Simulation summary

Q: What does r2SCAN+rVV10 give for HfTiInC (P63mc)?
A: The volume is 16.2 Å³/atom.

Q: What does r2SCAN give for BaLa4Ti4O15 (P-3c1)?
A: The static dielectric constant is 85.2.
Measurements on it find a static permittivity of 46 (hexagonal perovskite, ceramic, at microwave frequency).

Q: What does PBEsol give for Li3Ir2 (R-3m)?
A: The formation energy is -0.08 eV/atom.

Q: What does r2SCAN give for Lu2NH2 (P-3m1)?
A: The volume is 11.3 Å³/atom.

Task: estimate the r2SCAN+rVV10 result for Cu5AuTa2Se8 (P-42m).
Answer: lowest optical vibration at Γ 30 cm⁻¹ and highest vibration at Γ, with the longitudinal shift 279 cm⁻¹

Task: estimate the a calculation of effective masses (r2SCAN on HSE06's structure, without spin-orbit coupling) result for LiSn(CN2)N (P3m1).
Answer: hole mass in the lightest direction 2.87 mₑ, hole mass in the heaviest direction 41.58 mₑ, holes' distance to the next band at their edge 0.00 eV, least vertical distance from the electrons' band to the next, near its edge, in r2SCAN 5.00 eV and holes' least distance to the next band, among the states near their edge 0.00 eV

Task: estimate the r2SCAN with independent particles and HSE06's gap, where absorption reaches 1 per μm result for SnClF (Pnma) (remark: by direct transitions alone, 0.38 eV above the indirect gap).
Answer: photon energy at which absorption reaches 1 per μm 4.73 eV

Task: estimate the r2SCAN+rVV10 result for AgCdScI6 (P312).
Answer: calculated band gap 1.77 eV

Task: estimate the PBE result for ZrCu4Al8 (I4/mmm).
Answer: density 4.82 g/cm³, energy above competing phases 38 meV/atom, cohesive energy 3.93 eV/atom and states at Fermi level 0.31 per eV per atom

Task: estimate the r2SCAN result for LiBaAlSb2 (I-4m2).
Answer: density 4.89 g/cm³, energy above competing phases -25 meV/atom and cohesive energy 3.30 eV/atom

Task: estimate the r2SCAN+rVV10 result for Cu2MgTe2 (P-3m1).
Answer: density 6.28 g/cm³, energy above competing phases 103 meV/atom and cohesive energy 3.37 eV/atom

Q: What does r2SCAN give for Na2AgTaO4 (P2/c)?
A: The net magnetic moment is 0.00 μB/atom.